Simulation summary

* Cu₃Ag₄Co in #156: EAM (force field) G_VRH 35.54 GPa, polycrystalline Young's modulus (Hill) 96.99 GPa, stiffness matrix element C11 172.2 GPa, stiffness matrix element C12 106.2 GPa, stiffness matrix element C13 82.38 GPa, stiffness matrix element C33 187.1 GPa
* CuAgLiPS₄ in #39: PET-OMat-S+D3(BJ) (machine-learned potential) G_VRH 16.30 GPa, polycrystalline Young's modulus (Hill) 44.85 GPa, maximum zone-centre phonon frequency ω_max of the modelled cell 521.1 cm^-1, enthalpy of mixing ΔH_mix from the Aem2 end members Ag₂CuPS₄ and Li₂CuPS₄ 5.580 meV atom⁻¹, Hill-averaged Poisson ratio 0.376, aggregate compressional wave velocity VP 4.681 km/s
* SrCuMnSe3 in Cmcm: MACE-MPA-0 (machine-learned potential) G_VRH 17.99 GPa, polycrystalline Young's modulus (Hill) 47.83 GPa, Hill-averaged Poisson ratio 0.330, aggregate compressional wave velocity VP 3.570 km/s, polycrystalline transverse sound velocity 1.799 km/s, Debye temperature from elastic constants 214.1 K
* WMo10 in C2/m: MACE-MPA-0 (machine-learned potential) G_VRH 114.2 GPa, polycrystalline Young's modulus (Hill) 305.4 GPa, Hill-averaged Poisson ratio 0.338, aggregate compressional wave velocity VP 6.511 km/s, polycrystalline transverse sound velocity 3.221 km/s, Debye temperature from elastic constants 430.0 K